Relaxed structures from a DFT study of the reaction InCl(g) → InCl* (adsorption of a growth species) on clean GaSb(110)

They can include metastable forms and reference structures, such as a clean host or a free molecule. Learned potentials proposed many of the starting structures, and made any amorphous part.

A slab (ClGa30H12InSb30), relaxed in r2SCAN+rVV10 with the first 24 atoms held:
74
Lattice="12.9505 0 0 0 12.2098 0 0 0 27.5" pbc="T T F"
H 2.158 3.586 6
H 6.475 3.586 6
H 10.792 3.586 6
H 2.158 9.691 6
H 6.475 9.691 6
H 10.792 9.691 6
H 0 0.906 6.122
H 4.317 0.906 6.122
H 8.634 0.906 6.122
H 0 7.011 6.122
H 4.317 7.011 6.122
H 8.634 7.011 6.122
Ga 0 0 7.404
Ga 4.317 0 7.404
Ga 8.634 0 7.404
Sb 2.158 4.579 7.404
Sb 6.475 4.579 7.404
Sb 10.792 4.579 7.404
Ga 0 6.105 7.404
Ga 4.317 6.105 7.404
Ga 8.634 6.105 7.404
Sb 2.158 10.684 7.404
Sb 6.475 10.684 7.404
Sb 10.792 10.684 7.404
Ga 2.152 2.975 9.525
Ga 6.478 2.968 9.513
Ga 10.797 2.979 9.527
Ga 2.153 9.074 9.517
Ga 6.478 9.071 9.508
Ga 10.793 9.078 9.519
Sb 8.641 1.45 9.572
Sb 12.949 1.443 9.58
Sb 4.312 1.452 9.569
Sb 8.637 7.548 9.576
Sb 12.947 7.548 9.578
Sb 4.315 7.551 9.574
Sb 2.147 4.478 11.721
Sb 6.49 4.467 11.697
Sb 10.791 4.47 11.727
Ga 4.322 5.979 11.681
Ga 8.64 6.01 11.703
Ga 12.943 6.014 11.712
Sb 2.149 10.578 11.71
Sb 6.476 10.612 11.673
Sb 10.801 10.575 11.719
Ga 0 12.13 11.726
Ga 4.295 12.12 11.694
Ga 8.655 12.119 11.7
Sb 4.302 1.502 13.814
Sb 8.639 1.468 13.845
Sb 4.322 7.531 13.818
Ga 6.492 9.074 13.827
Sb 12.945 1.487 13.875
Ga 6.476 3.018 13.934
Sb 8.626 7.508 13.859
Sb 12.945 7.554 13.869
Ga 2.166 9.08 13.921
Ga 10.763 9.07 13.927
Ga 10.787 3.045 13.999
Ga 2.148 3.052 13.985
Ga 4.212 11.724 15.476
Ga 8.755 11.676 15.518
Ga 12.94 11.667 15.519
Ga 12.937 5.575 15.59
Ga 4.361 5.66 15.695
Ga 8.598 5.771 15.858
Sb 6.447 10.505 16.128
Sb 6.489 4.211 16.267
Sb 2.174 4.326 16.339
Sb 10.769 4.311 16.336
Sb 10.826 10.318 16.31
Sb 2.147 10.36 16.281
In 5.663 7.782 17.218
Cl 8.283 7.303 17.661

A slab (ClGa30H12InSb30), relaxed in r2SCAN+rVV10 with the first 24 atoms held:
74
Lattice="12.9505 0 0 0 12.2098 0 0 0 27.5" pbc="T T F"
H 2.158 3.586 6
H 6.475 3.586 6
H 10.792 3.586 6
H 2.158 9.691 6
H 6.475 9.691 6
H 10.792 9.691 6
H 0 0.906 6.122
H 4.317 0.906 6.122
H 8.634 0.906 6.122
H 0 7.011 6.122
H 4.317 7.011 6.122
H 8.634 7.011 6.122
Ga 0 0 7.404
Ga 4.317 0 7.404
Ga 8.634 0 7.404
Sb 2.158 4.579 7.404
Sb 6.475 4.579 7.404
Sb 10.792 4.579 7.404
Ga 0 6.105 7.404
Ga 4.317 6.105 7.404
Ga 8.634 6.105 7.404
Sb 2.158 10.684 7.404
Sb 6.475 10.684 7.404
Sb 10.792 10.684 7.404
Ga 2.157 2.968 9.512
Ga 6.476 2.968 9.513
Ga 10.792 2.981 9.527
Ga 2.148 9.074 9.519
Ga 6.485 9.074 9.519
Ga 10.792 9.084 9.524
Sb 4.317 1.444 9.561
Sb 8.64 1.442 9.583
Sb 12.944 1.442 9.583
Sb 4.316 7.563 9.568
Sb 8.641 7.551 9.578
Sb 12.943 7.551 9.577
Ga 4.316 12.063 11.64
Sb 2.159 4.503 11.681
Sb 6.474 4.503 11.682
Sb 10.792 4.495 11.721
Ga 0.003 6.03 11.722
Ga 4.316 6.044 11.708
Ga 8.63 6.03 11.722
Sb 10.792 10.547 11.741
Sb 2.142 10.564 11.715
Sb 6.491 10.564 11.715
Ga 8.643 12.103 11.712
Ga 12.941 12.103 11.712
Sb 4.316 1.394 13.737
Ga 2.199 2.962 13.836
Ga 6.433 2.962 13.836
Sb 4.316 7.644 13.842
Sb 0.01 1.455 13.851
Sb 8.622 1.455 13.851
Ga 10.791 2.975 13.91
Sb 0.042 7.549 13.906
Sb 8.59 7.549 13.906
Ga 10.791 9.056 13.984
Ga 2.158 9.195 14.019
Ga 6.474 9.195 14.019
Ga 4.316 5.632 15.477
Ga 8.663 5.506 15.562
Ga 12.921 5.506 15.562
Ga 0.009 11.681 15.566
Ga 8.623 11.681 15.565
Ga 4.317 12.074 15.868
Sb 2.232 4.236 16.203
Sb 6.4 4.236 16.203
Sb 10.791 4.174 16.318
Sb 10.791 10.389 16.295
Sb 2.206 10.499 16.346
Sb 6.427 10.498 16.346
In 4.319 2.06 17.493
Cl 4.318 2.932 19.693
